First-principles data

Compound, Symmetry, System, Functional, Remark, Nuclear quadrupole coupling constant (NQCC) of gallium-69 [MHz], Voronoi spin population of the atom [electrons]
α-GaN, -, "vacancy–Sn defect pair (V_N–Sn_Ga), charge +1, spin 1/2, about C1 symmetry, nucleus: Ga with 4 N at 1.93 to 1.95 Å, 6.51 Å from the atom with the most spin", r2SCAN on HSE06 geometries, -, -5.17, 0.007
β-Ga₂O₃, -, "vacancy–C defect pair (V_O–C_O), charge -1, spin 1/2, on the O site with 3 Ga at a mean 1.91 Å and the O site with 4 Ga at a mean 2.01 Å, about Cs symmetry, nucleus: Ga with 3 O at 1.86 to 1.89 Å, with the most spin", PBEsol on HSE06 geometries, this charge is never the stable one, -10.3, 0.462
monoclinic ZnGaInO₄, P2/m, "vacancy–W defect pair (V_In–W_In), Ga and Zn ordered in rows, charge -1, spin 1/2, on the In site with 6 O at a mean 2.19 Å and the In site with 6 O at a mean 2.19 Å, about C1 symmetry, nucleus: Ga with 5 O at 1.87 to 2.17 Å, 3.57 Å from the atom with the most spin", r2SCAN on HSE06 geometries, sensitive to the k-mesh, 14.6, 0.006
m-ZrO₂, -, "F–Ga defect pair (Fᵢ–Ga_Zr), charge -1, spin 1/2, about C1 symmetry, nucleus: Ga with 4 O at 1.90 to 1.97 Å, part of the defect, 3.56 Å from the atom with the most spin", DD-PBE0 on HSE06 geometries, this charge is never the stable one, 23.5, 0.000